First-principles data

Calculations on chlorine solute at the Σ11[1-10](113) symmetrical tilt grain boundary in face-centered cubic silver (Ag substitutional site, 1.4 Å off the boundary plane, 1 solute/0.70 nm²) with DFT (r2SCAN) (remark: this method missed its lab check) yield a segregation energy relative to a substitutional site in bulk Ag (negative = favorable segregation) of -0.20 eV.